Calculated properties

RPBE//r²SCAN+rVV10 gives the reaction 2 N(surface) + 3/2 O2(g) → 3 O(surface) + N2(g) on initially bare GaN(10-10), after replacing 2 N by 3 O at 3.0 places per nm² (0.99 nm² cell) (remark: not checked against measurements) a mean reaction energy (from zero up to this coverage) of -8.13 eV.
hybrid DFT (HSE06) predicts that C on O's site next to Mg on Hf's site in monoclinic HfO2 (space group P21/c) (charge -1, spin 1/2, on the O site with 3 Hf at a mean 2.08 Å, about C1 symmetry, nucleus: Hf with 6 O at 2.08 to 2.31 Å and 1 C at 2.21 Å, 2.21 Å from the atom with the most spin) (remark: this charge is never the stable one; the isotropic part lacks core polarization) has a principal ¹⁷⁷Hf hyperfine value (smallest in size) of 16.0 MHz, a principal ¹⁷⁷Hf hyperfine value (middle in size) of 16.7 MHz and a principal ¹⁷⁷Hf hyperfine value (largest in size) of 21.9 MHz.
LAK on r²SCAN geometries predicts that an H atom (of a hydroxyl; nearest O at 0.975 and 2.60 Å; its O has In at 2.22 Å (which has 5 O), In at 2.30 Å (5 O), In at 2.44 Å (6 O); H at 1.70 Å) at two interstitial H from a split H2 (charge 0; as one H on metal and a hydroxyl; the metals nearest to either H are Zn at 1.7 Å, In at 2.1 Å, In at 2.6 Å, In at 2.8 Å and In at 2.9 Å) in non-crystalline In-Zn oxide of metal composition In:Zn = 2:1 (remark: such values missed their lab check, which had only other elements; a learned potential made the glass) has a quadrupole coupling C_Q of ²H of 0.270 MHz and a field-gradient asymmetry η of 0.02.
HSE06 ΔSCF on r²SCAN+rVV10 geometries predicts that a C atom (bonded to 3 H and Si; one of 3 alike) of intact adsorbed SiMe3(NMe2) on bare Ge(100), with buckled dimers (p(2×2)) (coverage 0.78 per nm²) (remark: not checked against measurements) has a core-level C 1s binding-energy shift (relative to C bonded to 3 H and Si in gaseous SiMe3(NMe2)) of -0.22 eV.
r²SCAN with half a core hole gives an O atom (neighbours Ga at 1.82 Å (which has 4 O), Ga at 1.92 Å (5 O), Ga at 1.94 Å (4 O); 2.7 Å from the defect) at an O vacancy (charge 0; the missing O was bonded to 2 Ga and 1 Zn; nearest metals Zn at 1.5 Å, Ga at 1.6 Å, Ga at 1.8 Å, Ga at 3.1 Å and Ga at 3.3 Å) in non-crystalline Ga-Zn oxide of metal composition Ga:Zn = 2:1 (1 eV broadening, energy scale calibrated to ZnO's measured peak) (remark: not checked against measurements; a learned potential made the glass) a peak cross-section of the O K-edge absorption (1st of 2 peaks) of 1.22 Mb and a peak cross-section of the O K-edge absorption (2nd of 2 peaks) of 1.11 Mb.
DFT (r2SCAN) gives an added Re atom in Pd2Si (space group P-62m) (having taken the site of one Pd, which it pushed off) a Bader charge of Re of -0.36 e, a magnetic moment of Re of 0 μB, a relaxation volume of 19.3 Å³, a shortest Re-Si distance of 2.39 Å and a shortest Re-Pd distance of 2.87 Å.
HISS predicts that a near-interface Ga dangling bond with three As back-bonds at HfO2/GaAs(110) (1.0 Å into the GaAs from interface 2, the lower (110) face of GaAs against HfO2, total charge 0, reaction: Ga• + HCl → Ga-Cl + H) (remark: one path at one site in one model; the released atom ends up bonded, not free; an end point may not be fully relaxed; not checked against measurements) has an energy of the initial state relative to the neutral dangling bond alone and HCl in the gas of 1.20 eV, an energy of the transition state relative to the neutral dangling bond alone and HCl in the gas of 1.69 eV and an energy of the final state relative to the neutral dangling bond alone and HCl in the gas of 0.11 eV.
ωB97M-V//r²SCAN+rVV10 predicts that the ligand transfer F* + TiCl4 → Cl* + TiFCl3, which hands Cl to a top Cd atom (originally bonded to 7 F) on (111) CdF2 (1.50 nm² cell) (remark: r2SCAN+rVV10 missed its lab check on barriers; a higher saddle may lie on the way) has an activation barrier (from the adsorbed state) of 0.53 eV, a transition-state energy (relative to the separated reactants) of -1.02 eV and a reverse barrier (from the adsorbed products) of 1.10 eV.
PBEsol on r²SCAN geometries gives W-site Bi (BiW) in tungsten monocarbide (space group P-6m2, No. 187) (rich limits set by the pure elements or spontaneous vacancies, ignoring other compounds) (remark: not checked against measurements) a solution energy (W-rich, Bi from bulk Bi) of 8.17 eV and a solution energy (C-rich, Bi from bulk Bi) of 7.68 eV.
PBEsol + harmonic transition-state theory on rescaled r²SCAN geometries and vibrations gives S migration by the interstitial mechanism in Ru (space group P63/mmc) (in the fastest direction, within the (001) plane, under 1 bar of S2, as if the solution stayed dilute and no compound formed) (remark: not checked against measurements; the small cell strains the interstitial, raising its energy; the small cell strains the saddle, raising its energy) a log10 of the permeability in atoms/(m s) (100 °C) of -38.7, a log10 of the permeability in atoms/(m s) (400 °C) of -13.8 and a log10 of the permeability in atoms/(m s) (800 °C) of -2.1.
HSE06 ΔSCF on r²SCAN+rVV10 geometries predicts that a C atom (bonded to 2 O and C, and to O of the surface) of intact adsorbed acetic acid on hydroxylated α-Al2O3(1-102) substrate with 4.1 × 10¹⁴ terminal and 4.1 × 10¹⁴ bridging OH groups per cm² (coverage 0.82 per nm²) (remark: not checked against measurements; a bond of the surface opens) has a core-level C 1s binding-energy shift (relative to C bonded to 2 O and C in gaseous AcOH) of -0.70 eV.
RPBE//rev-vdW-DF2 gives HI adsorbed on the (111) face of iridium with an existing adlayer of 1.9 EtCp/nm² (1.61 nm² cell) (remark: the same calculation in rev-vdW-DF2 missed its lab check on clean surfaces; an adsorbed state may be short-lived; the clean surface was searched harder than the layer; the clean surface's cell may differ in width; it binds differently on the clean surface) a change in adsorption energy from the clean surface (positive if weaker) of 0.00 eV.
LAK on r²SCAN geometries predicts that the O atom (of those within 4 Å) whose 1s level changes most at an O vacancy (charge +2) in melt-quenched amorphous InGaZnO4 (quench rate 270 K/ps) (remark: such values missed their lab check; a learned potential made the glass; some sites aren't minima in HSE06; some sites include a lasting rearrangement of the glass) has a size of the quadrupole coupling C_Q of ¹⁷O (mean over 34 sites) of 3.74 MHz, a size of the quadrupole coupling C_Q of ¹⁷O (lowest of 34 sites) of 0.80 MHz, a size of the quadrupole coupling C_Q of ¹⁷O (highest of 34 sites) of 6.80 MHz and a scatter (1σ) of the size of the quadrupole coupling C_Q of ¹⁷O (over 34 sites) of 1.64 MHz.
PBEsol ΔSCF on r²SCAN geometries gives O-site N complexed with La-site Ca (NO–CaLa) in rhombohedral lanthanum aluminum oxide (charge +2, atom: Al with 5 O at 1.73 to 2.10 Å and 1 N at 1.84 Å, 1.8 Å from the defect) (remark: such values missed their lab check, which had only other elements) a core-level Al 2p binding-energy shift (relative to the perfect crystal) of 0.18 eV.
DD-PBE0 on HSE06 geometries gives P-site Ga (GaP) in cubic indium(III) phosphide (space group F-43m, No. 216) (charge +3, spin 1/2, about Cs symmetry, nucleus: P with 4 In at 2.56 to 2.59 Å, 3.21 Å from the atom with the most spin, mean of 2 alike) (remark: this charge is never the stable one) a net spin on the atom (in its Voronoi cell) of 0.083 electrons.
optB88-vdW//rev-vdW-DF2 predicts that Rh(MeCp)(chd) adsorbed on Rh(211) precovered with 7.9 O per nm² (1.78 nm² cell, chd: 1,3-cyclohexadiene) (remark: the same calculation in rev-vdW-DF2 missed its lab check on clean surfaces; the layer rearranges into a higher form than its reference, and a lower one may exist; an adsorbate's ring lies on the surface, and has nearly left its metal; it binds differently on the clean surface) has a change in adsorption energy from the clean surface (positive if weaker) of 1.85 eV.